First-principles data

compound, space group, system, method, remark, κ_lat at room temperature with boundary scattering (L = 20 nm) [W/m·K], κ_lat at room temperature with boundary scattering (L = 100 nm) [W/m·K], κ_lat at room temperature with boundary scattering (L = 1000 nm) [W/m·K]
beta-Ga2O3, C2/m, "C on O's site, threefold (two tetrahedral Ga neighbors) O site, neutral, C relaxed off the site, 1e20 defects/cm³, averaged over directions", r²SCAN + T-matrix and Boltzmann transport, this method missed its lab check, 5.45, 8.83, 13.6